Computed values

When Si_As defect near the interface between Al2O3 and As-terminated In0.5Ga0.5As(001) (3.8 Å into the In0.5Ga0.5As from its upper (001) interface with Al2O3, arsenic-terminated (interface 1)) is calculated with HISS (remark: one site in one model; shallow levels aren't counted), the equilibrium defect charge state across the full band gap of In0.5Ga0.5As is -1 e.